First-principles data

r²SCAN+rVV10 predicts that the reaction Ta(NMe2)5 → C10H29N5Ta* + H* (by C-H scission; Ta(NMe2)5 = pentakis(dimethylamido)tantalum) at a full inhibitor layer of acetylacetone (enol) (bound by Hacac → C5H7O2* + ½ H2; 2.7 per nm²), less one molecule per cell, on bare (111) face of copper (1.48 nm² supercell) (remark: not checked against measurements; an unconfirmed saddle; the inhibitors move aside, over an unknown barrier) has an ETS − E(separated reactants) of -0.29 eV, an energy barrier with respect to the adsorbed state of 0.76 eV and an increase in TS energy caused by the inhibitor, relative to the uninhibited surface, each at its best site of 0.36 eV.

PBE0-D4//rev-vdW-DF2 predicts that solid Zn4(OCH2tBu)4(Et)4 (crystal of discrete molecules packed in P42/n, 2 f.u. in the primitive cell) (remark: the same calculation in rev-vdW-DF2 missed its lab check on differences between like compounds; melting and decomposition are ignored; this method overstates metal-organics' vapor pressures, on average over tenfold; a very soft mode may overstate the entropy and pressure) has a common logarithm of the equilibrium vapor pressure in Pa at 25 °C of -6.5, a common logarithm of the equilibrium vapor pressure in Pa at 175 °C of 1.9, a common logarithm of the equilibrium vapor pressure in Pa at 225 °C of 3.6, a common logarithm of the equilibrium vapor pressure in Pa at 275 °C of 4.9 and a T_sub at a vapor pressure of 1 Torr of 454 K.